Formula  Case  Method  Au 6s share of the extra electron's orbital in the relaxed anion [%]  O 2p share of the extra electron's orbital in the relaxed anion [%]  Au 5d share of the extra electron's orbital in the relaxed anion [%]  Share of the extra electron's orbital in the relaxed anion that lies outside the free atoms' occupied shells [%]  Root-mean-square radius of the extra electron's orbital in the relaxed anion [Å]
gaseous Au(OH)  name: hydroxogold  ωB97M-V//ωB97X-D3(BJ)  62  17  7  12  2.1